First-principles data

Task: estimate the mBEEF result for Te on the As site (Te$_{As}$) (next to 3 Al and 1 In) in ordered In$_{0.5}$Al$_{0.5}$As$_{0.25}$Sb$_{0.75}$ (Cm) (1 out of 6) (remark: doubtful).
Answer: total magnetic moment per cell 0.334 μ_B and largest atomic spin magnetic moment 0.018 μ_B